r²SCAN-D4//PBE0-D3(BJ) predicts that gaseous IrHBr2 has an energy of the broken-symmetry singlet relative to the triplet of 19.4 kJ/mol.
PBE0-D3(BJ) predicts that gaseous [WI5]2 (remark: a ground state's spin is unsure) has an energy of the broken-symmetry singlet relative to the triplet of 0.8 kJ/mol.
ωB97M-V//PBE0-D3(BJ) gives gaseous MoH4 an energy of the broken-symmetry singlet relative to the triplet of 41.2 kJ/mol.
ωB97M(2)//PBE0-D3(BJ) gives gaseous NiCl2(NH2Me) an energy of the broken-symmetry singlet relative to the triplet of 21.8 kJ/mol.
r²SCAN-D4//PBE0-D3(BJ) predicts that gaseous NiI2 has an energy of the broken-symmetry singlet relative to the triplet of 50.0 kJ/mol.
ωB97M(2)//PBE0-D3(BJ) predicts that gaseous [V(OEt)4]2 (remark: a ground state's spin is unsure) has an energy of the broken-symmetry singlet relative to the triplet of 0.3 kJ/mol.
r²SCAN-D4//PBE0-D3(BJ) predicts that gaseous WCl4 has an energy of the broken-symmetry singlet relative to the triplet of 35.5 kJ/mol.
ωB97M-V//PBE0-D3(BJ) gives gaseous RhF5 an energy of the broken-symmetry singlet relative to the triplet of 25.0 kJ/mol and an energy of the quintet relative to the triplet of 48.8 kJ/mol.
ωB97M-V//PBE0-D3(BJ) gives gaseous PtO an energy of the broken-symmetry singlet relative to the triplet of 35.5 kJ/mol.
ωB97M-V//PBE0-D3(BJ) predicts that gaseous Fe(CO)3 has an energy of the broken-symmetry singlet relative to the triplet of 37.9 kJ/mol.
ωB97M(2)//PBE0-D3(BJ) gives gaseous Ni(EtCp)2 an energy of the broken-symmetry singlet relative to the triplet of 23.2 kJ/mol.
PBE0-D3(BJ) gives gaseous VI3 an energy of the broken-symmetry singlet relative to the triplet of 42.0 kJ/mol.
ωB97M-V//PBE0-D3(BJ) gives gaseous IrF (remark: spin-orbit coupling is treated only roughly) an energy of the broken-symmetry singlet relative to the triplet of 32.3 kJ/mol.
PBE0-D3(BJ) predicts that gaseous RhI (remark: spin-orbit coupling is treated only roughly) has an energy of the broken-symmetry singlet relative to the triplet of 31.9 kJ/mol.
ωB97M(2)//PBE0-D3(BJ) gives gaseous IrHF2 an energy of the broken-symmetry singlet relative to the triplet of 26.4 kJ/mol.
r²SCAN-D4//PBE0-D3(BJ) gives gaseous ReBr5 an energy of the broken-symmetry singlet relative to the triplet of 26.5 kJ/mol.